Calculations on the complex formed by F in an interstitial position and a Mn substitutional on Ga in wurtzite GaN (charge +1, spin 1, about Cs symmetry, nucleus: F with 1 Mn at 1.85 Å and 2 Ga at 2.03 Å, part of the defect, 1.85 Å from the atom with the most spin) with hybrid DFT (HSE06) (remark: may be spin-contaminated; in a test radical the isotropic part was over 25% off the all-electron value) yield an isotropic ¹⁹F hyperfine coupling a of 20.3 MHz and an axial ¹⁹F hyperfine coupling b (A∥ = a + 2b) of -8.35 MHz.